Computed values

According to r2SCAN, Fe6Zn2CN [C2/m] has a PDOS(EF) of iron 3d orbitals per eV per atom of Fe of 0.74, a PDOS(EF) of zinc 3d orbitals per eV per atom of Zn of 0.011, a PDOS(EF) of carbon 2p orbitals per eV per atom of C of 0.067 and a PDOS(EF) of nitrogen 2p orbitals per eV per atom of N of 0.078.
At the r2SCAN level, Ti2TaPd9 [P4/mmm] shows a calculated electronic band gap Eg with SOC included of 0.00 eV.